| crystal | functional | remark | hole barrier [eV] |
|---|---|---|---|
| LaNi in contact with HfO₂ | r²SCAN with HSE06 band edges | a learned potential made the glass; doubtful | 4.62 |
| BeTa in contact with Al₂O₃ | r²SCAN with HSE06 band edges | a learned potential made the glass; doubtful | 4.51 |
| Pt₃Ti in contact with HfO₂ | r²SCAN with HSE06 band edges | a learned potential made the glass; doubtful | 3.29 |
| MgSiO₃/4H-SiC | r²SCAN with hybrid band edges | a learned potential made the glass | 2.81 |
| Ir3Ru on amorphous ZrO2 | r²SCAN with HSE06 band edges | a learned potential made the glass; doubtful | 3.18 |
| W₃Ta in contact with HfO₂ | r²SCAN with HSE06 band edges | a learned potential made the glass; doubtful | 4.06 |
| 1L-BiOCl on a Re(0001) electrode | r²SCAN+rVV10 with HSE06 band edges | this method failed a lab check: a barrier's change between two contacts, against spectra | 3.83 |
| Ta₃Sb in contact with ZrO₂ | r²SCAN with HSE06 band edges | a learned potential made the glass; doubtful | 3.76 |